crystal & case & functional & remark & result \\
\hline
bare W(110) slab & tris(dimethylamino)silane adsorbed on a full inhibitor layer of aniline (bound by aniline → C6H6N* + ½ H2; 2.7 per nm²), less one molecule per cell,, 1.48 nm² cell & transition-state theory on optB88-vdW//r2SCAN+rVV10 & not checked against measurements; with estimated vibrations & molecular desorption activation energy from the local Arrhenius slope at 250 °C 1.07 eV; decadic logarithm of the molecular desorption rate constant in s⁻¹ at 150 °C 5.6; decadic logarithm of the molecular desorption rate constant in s⁻¹ at 250 °C 8.1; decadic logarithm of the molecular desorption rate constant in s⁻¹ at 350 °C 9.7 \\
NH2/NH-terminated amorphous Si3N4 (4.3 NH2/nm², 4.3 NH/nm²) & reaction N-H* + Ir(acac)3 → N-Ir(acac)2* + Hacac (Ir(acac)3 = tris(acetylacetonato)iridium), 2.33 nm² cell, gas at 10 Pa & transition-state theory on r2SCAN+rVV10 & this method missed its lab check on sticking probabilities; its edge-sharing tetrahedra may be unusually reactive; one patch of a glass that a learned potential made; the slab has a lower form & Arrhenius activation energy for reaction from the adsorbed state (250 °C) 1.75 eV; log10 of the first-order pre-exponential factor for reaction of the adsorbed species in s⁻¹ at 250 °C 12.1; log10 of the rate constant from the adsorbed state in s⁻¹ at 250 °C -4.7; log10 of the reverse rate constant in s⁻¹ at 250 °C 4.7; log10 of the fraction of impinging molecules that react at 250 °C -14.7 \\
amorphous SiO2 with 4.1 OH per nm² & reaction C6H15Si* + H2O → C6H16OSi + H* at a full inhibitor layer of butyl(dimethylamino)dimethylsilane (bound by SiMe2(nBu)(NMe2) + H* → SiC6H15* + C2H7N; 2.1 per nm²), 1.45 nm² cell & rev-vdW-DF2//r2SCAN+rVV10 & r2SCAN+rVV10 missed its lab check on layers' densities and losses; one patch of a glass that a learned potential made; the slab has a lower form & reaction energy to the adsorbed products, relative to the separated reactants -0.23 eV; reaction energy from the separated reactants to the separated products 0.82 eV; reaction energy for desorption of the gaseous product 1.05 eV \\
bare Cu(111) & reaction Hf(NMe2)4 → C8H23HfN4* + H* (by C-H scission; Hf(NMe2)4 = tetrakis(dimethylamido)hafnium) at a full inhibitor layer of octylphosphonic acid (bound by OctPO3H2 → PC8H18O3* + ½ H2; 5.4 per nm²), less one molecule per cell,, 1.48 nm² cell, gas at 10 Pa & transition-state theory on r2SCAN+rVV10 & not checked against measurements; from a constrained structure, not a true saddle; the inhibitors move aside, over an unknown barrier; the reference layer relaxed to a lower form; with estimated vibrations & log10 of the first-order pre-exponential factor for reaction of the adsorbed species in s⁻¹ at 250 °C 9.9; log10 of the rate constant from the adsorbed state in s⁻¹ at 250 °C -34.1 \\
bare Mo(110) slab & reaction Ru(tmm)(CO)3 → Ru(tmm)(CO)3* (between the inhibitors; Ru(tmm)(CO)3 = tricarbonyl(trimethylenemethane)ruthenium) at a full inhibitor layer of ethanol (bound by EtOH → C2H5O* + ½ H2; 5.9 per nm²), less one molecule per cell,, 1.54 nm² cell, gas at 10 Pa & transition-state theory on r2SCAN+rVV10 & not checked against measurements; a lower path may exist; from a constrained structure, not a true saddle; the inhibitors move aside, over an unknown barrier; the reference layer relaxed to a lower form; the top may be a constrained point on the way into the layer; with estimated vibrations & log10 of the net rate per site in s⁻¹ at 150 °C, ignoring competing reactions -11.8; log10 of the net rate per site in s⁻¹ at 250 °C, ignoring competing reactions -10.0; log10 of the net rate per site in s⁻¹ at 350 °C, ignoring competing reactions -8.8 \\
aminated (001) surface of monoclinic HfO2 with bridging NH2 and OH densities of 3.8 and 3.8 nm⁻², respectively & reaction [C6H6N]* + MoO2Cl2 → Cl* + [C6H6N]MoO2Cl at a full inhibitor layer of aniline (bound by aniline + NH2* → C6H6N* + NH3; 3.8 per nm²), 1.06 nm² cell, gas at 10 Pa & transition-state theory on r2SCAN+rVV10 & not checked against measurements; an unconfirmed saddle; the slab has a lower form; with estimated vibrations & Arrhenius activation energy for reaction from the adsorbed state (400 °C) 0.99 eV; log10 of the first-order pre-exponential factor for reaction of the adsorbed species in s⁻¹ at 400 °C 11.8; log10 of the rate constant from the adsorbed state in s⁻¹ at 400 °C 4.4; log10 of the reverse rate constant in s⁻¹ at 400 °C 7.0; log10 of the fraction of impinging molecules that react at 400 °C -8.6 \\
bare cubic TaN(100), distorted & pyridine adsorbed, 1.54 nm² cell & rev-vdW-DF2//r2SCAN+rVV10 & not checked against measurements; a structure isn't fully relaxed; its electronic state is in doubt; the ideal slab's distortion is peculiar to this cell & molecular adsorption energy (negative if bound) -2.22 eV \\
bare Ru(0001) slab & reaction Ru(EtCp)2 → C14H17Ru* + H* (by C-H scission; Ru(EtCp)2 = bis(ethylcyclopentadienyl)ruthenium) at a full inhibitor layer of 1-hexene (bound by BuCHCH2 → C6H11* + ½ H2; 4.4 per nm²), 1.57 nm² cell, gas at 10 Pa & transition-state theory on rev-vdW-DF2//r2SCAN+rVV10 & not checked against measurements; assumes that the H is carried off; with estimated vibrations & log10 of the net rate per site in s⁻¹ at 150 °C, ignoring competing reactions -17.9; log10 of the net rate per site in s⁻¹ at 250 °C, ignoring competing reactions -14.8; log10 of the net rate per site in s⁻¹ at 350 °C, ignoring competing reactions -12.6 \\
O-terminated TiN(111) with 1 ML O on the sites of the next N layer and H on 1/3 of the O atoms & reaction O-H* + Ru(C6H6)(chd) → O-Ru(C6H6)(chd·H)* (Ru(C6H6)(chd) = (benzene)(1,3-cyclohexadiene)ruthenium), 0.93 nm² cell & r2SCAN+rVV10 & not checked against measurements & ΔE_r for forming the adsorbed products from the non-interacting reactants, with the surface annealed -0.56 eV \\
hydroxylated monoclinic ZrO2(-111), with 4.5 bridging OH per nm², carrying the product of Ru(acac)2(CO)2 → Ru(acac)(CO)2* + acac* & H2 adsorbed, 1.33 nm² cell & HSE06-D3(BJ)//r2SCAN+rVV10 & not checked against measurements; the precursor's own reaction is doubtful & molecular adsorption energy (negative if bound) -0.11 eV \\
bare CoSi2(111) slab with a Si-Co-Si top trilayer & tricarbonyl(trimethylenemethane)ruthenium adsorbed, 1.10 nm² cell, gas at 10 Pa & transition-state theory on rev-vdW-DF2//r2SCAN+rVV10 & not checked against measurements; a lower, reacted state exists; includes a rearrangement of the surface; the adsorbed molecule has a nearly broken bond & log10 of the equilibrium fractional coverage by the intact molecule at 250 °C, ignoring reactions 0.0 \\
bare Co(0001) slab & MoCl5 adsorbed on a full inhibitor layer of trimethoxy(propyl)silane (bound by Si(nPr)(OMe)3 → SiC6H15O3* + ½ H2; 1.4 per nm²), less one molecule per cell,, 1.47 nm² cell, gas at 10 Pa & transition-state theory on r2SCAN+rVV10 & not checked against measurements; with estimated vibrations & log10 of the equilibrium fractional coverage by the intact molecule at 400 °C, ignoring reactions 0.0 \\
amorphous MoO3 with 4.1 OH per nm² (a model of molybdenum's native oxide), carrying the product of Ru(dmbd)(CO)3 → Ru(dmbd)(CO)2* + CO & reaction Ru(dmbd)(CO)2* + H2 → RuH(CO)2(dmbd·H)*, 1.46 nm² cell, gas at 10 Pa & transition-state theory on rev-vdW-DF2//r2SCAN+rVV10 & not checked against measurements; from a constrained structure, not a true saddle; its electronic state is in doubt; one patch of a glass that a learned potential made; the precursor's own reaction is doubtful; the product can fall back, so it assumes a further step that takes 1 s; with estimated vibrations & log10 of the net rate per site in s⁻¹ at 150 °C, ignoring competing reactions -8.7; log10 of the net rate per site in s⁻¹ at 250 °C, ignoring competing reactions -9.1; log10 of the net rate per site in s⁻¹ at 350 °C, ignoring competing reactions -9.4; log10 of the net rate per site in s⁻¹ at 450 °C, ignoring competing reactions -9.5 \\
amorphous Ta2O5 with 4.7 OH per nm² & MoCl5 adsorbed on a full inhibitor layer of ethanol (bound by EtOH + OH* → C2H5O* + H2O; 4.7 per nm²), less one molecule per cell,, 1.27 nm² cell & transition-state theory on optB88-vdW//r2SCAN+rVV10 & not checked against measurements; it binds more strongly between the inhibitors; one patch of a glass that a learned potential made; rates may be too high at low temperature; the slab has a lower form; with estimated vibrations & decadic logarithm of the molecular desorption rate constant in s⁻¹ at 250 °C 5.2; decadic logarithm of the molecular desorption rate constant in s⁻¹ at 400 °C 7.7; decadic logarithm of the molecular desorption rate constant in s⁻¹ at 550 °C 9.3 \\
amorphous InGaZnO4 surface with an OH density of 6.9 nm⁻² & bis(ethylbenzene)molybdenum adsorbed, 1.16 nm² cell & optB88-vdW//r2SCAN+rVV10 & not checked against measurements; an electron probably moves on adsorption; one patch of a glass that a learned potential made; the slab has a lower form & molecular adsorption energy (negative if bound) -1.60 eV \\
wurtzite CoO(0001) with 5.7 bridging OH per nm² (a model of cobalt's native oxide) & reaction Ru(PhEt)(Et-chd) → Ru(PhEt)* + Et-chd (Ru(PhEt)(Et-chd) = (1-ethyl-1,4-cyclohexadiene)(ethylbenzene)ruthenium), 1.40 nm² cell & rev-vdW-DF2//r2SCAN+rVV10 & not checked against measurements; this method nearly closes the oxide's gap & reaction energy to the adsorbed products, relative to the separated reactants -0.76 eV; reaction energy from the separated reactants to the separated products -0.15 eV; annealed-surface reaction energy, separated reactants to separated products -0.07 eV; reaction energy for desorption of the gaseous product 0.61 eV \\